First-principles data

According to DFT-PBEsol, the Y$_{\mathrm{In}}$ defect in zinc-blende indium(III) arsenide (neutral) (remark: the host's gap nearly or wholly closes in this functional) has an Y–As stretching force constant for the 4 nearest As neighbors of 5.8 eV/Å².